DFT results

## HfN in P6₃/mmc
DFT-r2SCAN results
average DOS within approximately ±0.2 eV of the Fermi level: 0.251 states/eV per atom
Fermi velocity averaged over the Fermi surface: 5.367 10⁵ m/s
shear modulus (VRH average): 175.4 GPa
Hill Young's modulus EH: 436.6 GPa
C11: 564.0 GPa
C12: 160.8 GPa
observed: HfN (Fm-3m): shear modulus 141 GPa (isotropic average); HfN (rock salt, Fm-3m): Young's modulus 498 GPa (orientation average from single-crystal elastic constants)

## SrSi2-type BaSi₂, +1.5% axial strain in the [001] direction
SevenNet-l3i5 (machine-learned potential) results
elastic strain energy: 0.377 meV/atom
uniaxial stress σ (positive in tension): 0.317 GPa

## LaZnSi₃ in I4̄m2
DFT-HSE06 results
average volume per atom: 19.0 Å^3/atom

## Y₂Ir₆B in Fm3̄m
DFT-PBEsol results
average DOS within approximately ±0.2 eV of the Fermi level: 0.452 states/eV per atom
shear modulus (VRH average): 126.8 GPa
Hill Young's modulus EH: 324.6 GPa
C11: 397.6 GPa
C12: 170.5 GPa
C44: 136.5 GPa

## Ti2MoAl in Fm-3m
RPA@r²SCAN results
formation energy from the elements: -0.31 eV per atom

## InN in F-43m, +2.4% uniaxial strain along [111], other dimensions held
DFT-HSE06 results
calculated bandgap energy: 0.35 eV
observed: unstrained InN (zincblende, F-43m): band gap 0.61 eV (direct)

## GaSb, 2 GPa
DFT (LDA) results
average volume per atom: 26.7 Å^3/atom

## In₂Ga₅P₃As₄ in R3m
DFT-HSE06 results
electron effective mass m*: 0.08 m_0

## Hf₂Sn₃S₄Se₆ in P3m1
rVV10 results
remark: without LO-TO splitting
highest phonon wavenumber at q = 0 (without LO–TO splitting): 306 cm⁻¹

## La2Hf2O7 in C2/m
evGW0@r²SCAN results
calculated smallest direct gap: 6.118 eV

## NaPtPS₄ in I4/mcm
optB88-vdW results
average volume per atom: 23.5 Å^3/atom

## FePt in Amm2
DFT-PBEsol results
remark: without LO-TO splitting
highest phonon wavenumber at q = 0 (without LO–TO splitting): 232 cm⁻¹

## VPt in Pm-3m, on the lattice of VRu
OFR2 results
net spin moment: 0.97 μB/atom

## Zr₂NbAuN in P4/mmm
MACE-MPA-0 (machine-learned potential) results
lowest zone-center optical phonon frequency (negative if imaginary): 71.78 cm⁻¹

## Fe₄HfSi₃ in P4/mmm, (001) plane strained biaxially by -1%
DFT-r2SCAN results
lattice parameter a: 3.950 angstrom
lattice parameter c: 5.758 angstrom
mass density: 8.985 g/cm³
mean distance to the closest neighbouring atom: 2.412 angstrom
distance from iron to the closest atom in its first coordination shell: 2.378 angstrom
first-shell Fe bond distance (max.): 3.108 angstrom

## ZnPS3 in C2/m
rVV10 results
formation energy from the elements: -0.52 eV per atom